Calculated properties

The etch step (*O)2SiF2 + CHF3(g) → (*O)SiF3 + *OCHF2 (CHF3 breaking the Si-O back bond; once the site has reacted with 1 HF) on a-SiO2 surface at a coverage of 4.1 F nm⁻² (Si site with initial bond lengths Si-F 1.56, 1.57 Å and Si-O 1.60, 1.60 Å, breaking the 1.60 Å bond, 1.45 nm² cell) was studied in HSE06-D3(BJ)//r²SCAN+rVV10 with a CCSD(T) cluster correction (remark: not checked against measurements; one patch of a glass that a learned potential made; one site of one small amorphous model; the surface is metastable, as it has a lower form), where its reactant adsorption energy (negative if bound) equals -0.29 eV and its E(product) − E(separated reactants) equals -0.32 eV.
Within rev-vdW-DF2//r²SCAN+rVV10, the etch step (*Si)2SiI2 + HI(g) → (*Si)SiI3 + *SiH (HI breaking the Si-Si back bond; once the site has reacted with 1 HI) on H-terminated Si(111) (one H per surface Si atom) (cell area 1.15 nm²) (remark: not checked against measurements) is found to have a reactant adsorption energy (negative if bound) of -0.28 eV and a reaction energy at the most favourable site found (product relative to separated reactants) of -0.28 eV.